Simulation summary

Q: What does PBE0-D3(BJ)//ωB97X-D3(BJ) give for the gas-phase ligand exchange PtF6 + SiH3N(CH3)2 → Pt(N(CH3)2)F5 + SiH3F (remark: not checked against measurements; spin-contaminated; a species has a lower, rearranged form; strong spin-orbit coupling is left out)?
A: The ΔrH(298 K) is -379.8 kJ/mol.

Task: estimate the RPBE on r²SCAN geometries result for Auᵢ diffusion in TiSi (Pnma) (axes b < c < a) (remark: not checked against measurements).
Answer: activation energy for migration in the [010] direction 1.99 eV, activation energy for migration in three dimensions 2.37 eV, dissolution energy of Au at the rate-limiting saddle point (reference: bulk gold) 6.05 eV, energy of the true interstitial relative to the lowest-energy configuration, in which it occupies a host site 0.50 eV and activation energy for migration as a true interstitial, with no stop on a host atom's site 1.50 eV

Task: estimate the DFT-r2SCAN result for an O atom (neighbours Ga at 1.81 Å (which has 4 O), Ga at 1.90 Å (3 O), Zn at 1.90 Å (4 O); 2.82 Å from the defect) at an O vacancy holding one H (charge -1; as H on metal; the missing O was bonded to 2 Ga and 1 Zn; nearest metals Ga at 1.6 Å, Zn at 1.8 Å, Ga at 3.1 Å, Zn at 3.4 Å and Ga at 3.5 Å) in amorphous gallium-zinc oxide (2:1 Ga:Zn) (remark: not checked against measurements; a learned potential made the glass; metals trap two of the electrons; without the cell's charged background, about 0.2 eV higher per unit of positive charge; with the core hole its sign may differ).
Answer: initial-state O 1s binding energy relative to the average for oxygen in the defect-free film -0.55 eV and initial-state O 1s core-level binding energy shift relative to the same atom in the defect-free structure -0.68 eV

Q: What does ωB97M-V/SMD//B3LYP-D4 give for the aqueous oxidation of the Si-H bond of SiH2(CH3)-H (a cluster model of hydrogen-rich SiC or SiCO) by peracetic acid (3 further explicit waters, etchant at 1 mol/L, multistep oxidation) (remark: this method missed its lab check)?
A: The Gibbs energy change ΔG for forming the prereaction complex from the separated reactants at 25 °C is 21.5 kJ/mol, the activation free energy from the separated reactants to the first transition state (Si–O bond formation) at 25 °C is 122.3 kJ/mol, the ΔGIM relative to the sum of the isolated reactants (adduct intermediate, T = 25 °C) is 114.3 kJ/mol, the ΔG(TS2) vs. separated reactants (O–H formation, Si–H and O–O scission, H transfer, 25 °C) is 141.8 kJ/mol and the relative free energy of the product complex (PC) at 25 °C, with the sum of the isolated reactants set to zero is -409.0 kJ/mol.

Q: What does PBEsol ΔSCF on r²SCAN+rVV10 geometries give for a surface F atom (bonded to 2 Hf; 0.3 Å below the adsorbate-free surface's top heavy atom; one of 2 alike) beside intact adsorbed AlCl3 on fluorinated (1̄11) surface of monoclinic HfO₂ with 18.3 F atoms per nm² (coverage 0.76 per nm²) (remark: its lab check passed, but had no case like this; the surface is metastable, as it has a lower form; a bond of the surface opens)?
A: The binding energy Eb of the fluorine 1s level with respect to the vacuum level of the surface without adsorbates (calibrated to one measured line) is 692.17 eV.

Q: What does RPBE on r²SCAN geometries give for one impact of a neutral 25 eV O atom on NH₂- and NH-terminated a-Si₃N₄ (rearranged structure) (incident along the normal, on a line that passes 1.12 Å from N 4.2 Å below the top and 0.41 Å from Si 5.2 Å below the top, slab at 0 K, at the moment of the greatest force on the projectile) (remark: not checked against measurements; one trajectory, not a mean; a learned potential made the glass)?
A: The potential energy relative to the slab at rest and the projectile at infinity is 12.30 eV.

Task: estimate the optB86b-vdW result for WSe₂, 6 layers, stacked AbA BcB CaC BcB CaC BcB (sites lettered from the bottom, anions in capitals) (remark: not checked against measurements; sensitive to the choice of valence shells).
Answer: separation of the closest atomic planes of layers 1 and 2 (numbered bottom to top) 3.196 Å, separation of the closest atomic planes of layers 2 and 3 (numbered bottom to top) 3.196 Å, separation of the closest atomic planes of layers 3 and 4 (numbered bottom to top) 3.197 Å, separation of the closest atomic planes of layers 4 and 5 (numbered bottom to top) 3.197 Å and separation of the closest atomic planes of layers 5 and 6 (numbered bottom to top) 3.196 Å

Q: What does DFT-HSE06 give for substitutional sulfur on the carbon site in the vicinity of the polar-face 4H-SiC/SiO₂ interface (1.2 Å into the 4H-SiC from interface 1, the Si face, (0001), of 4H-SiC against SiO2, at a site bonded to 4 Si) (remark: one site in one model; a metastable level; this method missed its lab check)?
A: The +2/+1 CTL referenced to the 4H-SiC VBM is 2.56 eV, the (+2/+1) level below EC of 4H-SiC is 0.57 eV, the E(+2/+1) − EV, with EV of amorphous SiO₂ is 4.73 eV, the (+2/+1) charge transition level below the CBM of amorphous SiO₂ is 2.74 eV, the +1/0 CTL referenced to the 4H-SiC VBM is 2.55 eV and the (+1/0) level below EC of 4H-SiC is 0.58 eV.

Task: estimate the LAK on r²SCAN geometries result for Zn₂SnO₄ (P₄₁₂₂) with substitutional Ti_Zn on 3.12% of Zn sites, 7.7×10²⁰ /cm³ (periodic array of neutral dopants, site beside 6 O, at the undoped r2SCAN lattice, no spin-orbit coupling) (remark: the same calculation in HSE06 missed its lab check).
Answer: calculated change in the gap between the host-like VBM and CBM on doping 0.019 eV

Task: estimate the DD-r²SCAN + one-dimensional multiphonon theory with HSE06 coupling result for the yttrium–vacancy complex (YZr–VO) in HfZrO₄ (Pc) (on the O site with 1 Hf + 2 Zr neighbours at a mean 2.11 Å, net spin 1 μB at charge +2 and 0 μB at charge +1) (remark: the host also self-traps holes; from an extrapolated curve; such values missed their lab check badly, and real capture can be far faster).
Answer: direct nonradiative multiphonon hole capture cross section at T = 300 K, initial charge state +1 2.5e-16 cm²

Task: estimate the r²SCAN+rVV10//rev-vdW-DF2 result for the reaction Hf(MeCp)2* → Hf(cyclo[C(CH2)CHCHCHCH])(MeCp)* + H* on Hf/N-terminated HfN(100) (remark: the same calculation in rev-vdW-DF2 missed its lab check; the barrier may be too low, as DFT didn't follow the whole path).
Answer: energy barrier for the surface reaction from the adsorbed initial state 0.57 eV

Task: estimate the r²SCAN-D4//ωB97X-D3(BJ) result for the exchange reaction BHBr₂(g) + SiH₄(g) → BH₂Br(g) + SiH₃Br(g) (remark: not checked against measurements).
Answer: ΔrH(298 K) -2.6 kJ/mol

Task: estimate the DFT-HSE06 result for an O vacancy near the interface of amorphous ZrO2 on amorphous Al2O3 (0.1 Å into the amorphous Al2O3 from interface 1) (remark: one site in one model; the glass itself may hold the carrier; this method missed its lab check).
Answer: E(0/-1) − EV, with EV of amorphous ZrO₂ 4.66 eV

Q: What does DFT-HSE06 give for the arsenic–sulfur complex (AsSi–SC) in 4H-SiC (P6₃mc) (in its lowest form at each charge) (remark: the pair may not be bound; not checked against measurements)?
A: The relaxation volume for q = +3, EF at the VBM is 11.7 Å^3, the relaxation volume at charge +3, Fermi level at the bottom of the conduction band is 12.8 Å^3, the slope of defect formation energy vs. (001) biaxial tensile strain, charge state +3, Fermi level at VBM is -415 meV/%, the minimum ∂E_form/∂ε over orientations, uniaxial tension along [100] with lateral relaxation, charge state +3, Fermi level at Ev is -166 meV/% and the max ∂E_form/∂ε for [100] uniaxial stress, tension positive, maximum taken over orientations, charge state q = +3, εF = VBM is -163 meV/%.

Task: estimate the PBEsol ΔSCF on r²SCAN+rVV10 geometries result for a surface Co atom (bonded to 9 Co, and to N and C of the adsorbate; 0.2 Å above the adsorbate-free surface's top heavy atom) beside the adsorbed product of the step NMe2* → MeN=CH2* + H* (earlier: NMe2 is adsorbed alone) on Co(0001) (clean surface) (coverage 1.19 per nm²) (remark: its lab check passed, but had no case like this; its calibration, in a metal, may not carry over; the product may have lower forms; about the mean of a spin-split line).
Answer: Co 2p3/2 BE (vs. EF, one-point calibration to experiment) 778.39 eV

Task: estimate the r²SCAN-D4/SMD//B3LYP-D4 with no outer waters result for the aqueous conversion of [Ce(C5H7O2)(OH)(H2O)6]²⁺ (tricapped trigonal prismatic, singlet, ligand bound by 2 carbonyl O) to [Ce(C5H7O2)(OH)(H2O)4]²⁺ (capped trigonal prismatic, singlet, ligand bound by 2 carbonyl O) (balanced by liquid water; ligand, in any protonation state: acetylacetonate) (remark: not checked against measurements).
Answer: standard-state Gibbs free energy change (25 °C) 0.8 kJ/mol